formula & case & theory & remark & result \\
\hline
(2×1)-reconstructed Si0.5Ge0.5(100) surface with each dimer atom terminated by one fluorine atom & etch step F2(g) → F (on a further Si) + F (on the site's own Si and its neighbour Ge), with the surface's Si-Ge parted (the first reaction of F2 near the Si-Si back bond of (*Ge)(*GeF)(*Si)SiF), at a site with one Si that starts bonded to F at 1.59, Si at 2.35, Ge at 2.39 and Ge at 2.47 Å, 1.22 nm² cell & transition-state theory on RPBE//r2SCAN+rVV10 & r2SCAN+rVV10 missed its lab check on barriers; another bond may react more easily; one random arrangement of the alloy; the saddle may be that of another motion & log₁₀[r(1 Torr, 25 °C)/s⁻¹] for reaction from the gas phase (r per free site) 0.7; log₁₀[r(1 Torr, 250 °C)/s⁻¹] for reaction from the gas phase (r per free site) 2.0; log₁₀[r(1 Torr, 600 °C)/s⁻¹] for reaction from the gas phase (r per free site) 2.9 \\
gas-phase ion-pair formation e⁻ + GaCl2(SMe) → GaCl2⁻ + SMe⁺ + e⁻ & - & PBE0-D3(BJ)//ωB97X-D3(BJ) & not checked against measurements & thermodynamic threshold (T = 0 K) 9.33 eV \\